Simulation summary

Q: What does transition-state theory on rev-vdW-DF2//r2SCAN+rVV10 give for H2 adsorbed on a full inhibitor layer of benzotriazole (bound by benzotriazole + OH* → C6H4N3* + H2O; 2.1 per nm²) on amorphous SiO2 with 4.1 OH per nm² (1.45 nm² cell) (remark: r2SCAN+rVV10 missed its lab check on layers' densities and losses; one patch of a glass that a learned potential made; the slab has a lower form)?
A: The log10 of the first-order rate constant for molecular desorption in s⁻¹ at 150 °C is 12.3, the log10 of the first-order rate constant for molecular desorption in s⁻¹ at 250 °C is 12.2, the log10 of the first-order rate constant for molecular desorption in s⁻¹ at 350 °C is 12.2 and the log10 of the first-order rate constant for molecular desorption in s⁻¹ at 450 °C is 12.2.